Computed values

BaCaMn₂O₆ (P4/mmm, #123) by SCAN (remark: not the ground state; doubtful: it includes the strain energy of another functional's geometry) → energy of formation -2.57 eV per atom
GeO₄Si (F-43m, #216) by r²SCAN → energy of formation -2.30 eV per atom
MoCoNi (P3m1) by GGA-PBEsol → energy of formation 0.20 eV per atom
FeGeIrV (F-43m, #216) by optB86b-vdW (remark: not the ground state; doubtful: it includes the strain energy of another functional's geometry) → energy of formation -0.22 eV per atom
MoReS₂Te₂ (P3m1, #156) by PBE+D3(BJ) → energy of formation -0.33 eV per atom
NbO₈Ti₂V (Cmm2, #35) by GGA-PBE → energy of formation -2.76 eV per atom
GaPb₂ (I4/mmm, #139) by GGA-PBE → energy of formation 0.04 eV per atom
GeI₆K₂Sn (Pm, #6) by GGA-PBEsol → energy of formation -1.01 eV per atom
CdLa₂Pb (Amm2, #38) by r²SCAN (remark: doubtful: it includes the strain energy of another functional's geometry) → energy of formation -0.59 eV per atom
AsMnSbV (P3m1, #156) by WC (remark: doubtful: it includes the strain energy of another functional's geometry) → energy of formation -0.15 eV per atom
Ba2ZnO3 (C2/c) by MACE-MPA-0 (machine-learned potential) → energy of formation -2.31 eV per atom
As₂OSiTi (Cm, #8) by SevenNet-0 (machine-learned potential) (remark: doubtful: it relaxed to a cell whose proportions differ from the given one's by over 8%) → energy of formation -0.97 eV per atom
GeMgN₂ (P3m1, #156) by GGA-PBEsol (remark: doubtful: two programs disagree under PBEsol) → energy of formation -0.50 eV per atom
Cd₂MnTe₄Zn (Cm, #8) by rSCAN (remark: doubtful: it includes the strain energy of another functional's geometry) → energy of formation -0.54 eV per atom
C₂O₃Zr₅ (R-3m, #166) by GGA-PBEsol → energy of formation -1.94 eV per atom
Al₂AsSb (P-4m2, #115) by DFT-LDA → energy of formation -0.27 eV per atom
LuZrNO2 (Pmma) by MACE-MPA-0 (machine-learned potential) → energy of formation -2.37 eV per atom
GeN₈Si₅ (Pm, #6) by PET-MAD-S 1.6 (machine-learned potential) → energy of formation -1.11 eV per atom
O₂Sn (C2/c, #15) by revPBE+D3(BJ) (remark: doubtful: it includes the strain energy of another functional's geometry) → energy of formation -1.29 eV per atom [measured: O2Sn (tetragonal, P42/mnm): formation enthalpy -580.7 kJ/mol (298 K)]
Al₃O₆Sc (R3, #146) by TPSS (remark: doubtful: it includes the strain energy of another functional's geometry) → energy of formation -3.21 eV per atom
Pt3Zn3SnSb (Pmm2) by revPBE (remark: doubtful: it includes the strain energy of another functional's geometry) → energy of formation -0.22 eV per atom
C₂SiTi₃ MAX phase by AM05 (remark: doubtful: it includes the strain energy of another functional's geometry) → energy of formation -0.92 eV per atom
RuNi (Cmmm) by DFT-LDA → energy of formation 0.38 eV per atom
CdHgZn6S8 (P3m1) by PET-MAD-S 1.6 (machine-learned potential) → energy of formation -0.87 eV per atom